Computed values

| formula | theory | remark | result |
|---|---|---|---|
| in-plane diffusion of P in the Σ3 (112)/[1-10] symmetric tilt GB of BCC Mo | DFT-PBEsol | the same calculation in r2SCAN missed its lab check | energy of substitutional P relative to the lowest-energy P configuration there 0.00 eV; energy of the P–vacancy complex on Mo sites above the most stable P configuration there 2.42 eV; E(P interstitial or interstitialcy) − E(most stable P state there) 2.05 eV |
| P transport along the (11-22)/[1-100] symmetric tilt grain boundary in hexagonal close-packed Ru | DFT-r2SCAN | this method missed its lab check | energy of substitutional P relative to the lowest-energy P configuration there 0.00 eV; energy of the P–vacancy complex on Ru sites above the most stable P configuration there 1.58 eV; E(P interstitial or interstitialcy) − E(most stable P state there) 0.44 eV |